First-principles data

[DFT (PBEsol)] Y2Pt6Al, (001) film, about 12 Å thick (on the ordered crystal's own axes), with Cu for the outermost Pt: near-Fermi-level density of states (DOS, window half-width ≈ 0.2 eV) = 0.426 states/eV per atom
[hybrid DFT (HSE06)] Ir3Cu (C2/m), neutral carbon in an interstitial position (C_i), iridium-rich, 36 atoms/cell (remark: doubtful: it includes the strain energy of another functional's geometry): defect formation energy = 1.48 eV
[r2SCAN+rVV10] tetragonal lead(II) titanate (P4mm), substitutional antimony impurity at the titanium site (Sb_Ti), 1 in every 8 substituted (remark: doubtful): net μ_spin per cell = 0.111 μB, maximum local spin moment = 0.034 μB
[DFT (r2SCAN)] Ga3Al2P3Sb2 (R3m), substitutional silicon impurity at the antimony site (Si_Sb) (next to 4 Ga), 1 in every 8 substituted: near-Fermi-level density of states (DOS, window half-width ≈ 0.4 eV) = 0.071 states/eV per atom